Computed values

Compound, Symmetry, System, Functional, Result
Cd2HgZnS3Se, Pm, -, HSE06 hybrid DFT, average nearest-neighbor distance around Cd (CN = 4) 2.570 angstrom; average nearest-neighbor distance around Hg (CN = 4) 2.575 angstrom
SrPdH6, R-3m, -1.5% uniaxial strain along [0001], MACE-MPA-0 (machine-learned potential), energy difference ΔE with respect to the unstrained lattice 0.301 meV per atom; applied uniaxial stress (σ > 0 for tension) -0.609 GPa
Ba3PtO4, I4/mmm, +1% biaxial strain in the (001) plane, r2SCAN meta-GGA, perpendicular strain ε_⊥ along the (001) normal -0.522 %
Sr2CaCo3Si6, C2/m, -, PBEsol+DMFT, largest paramagnetic-state d-shell local moment at long times 0.191 μB; maximum short-time (τ = 0) d-shell moment 1.309 μB; effective mass enhancement 1.247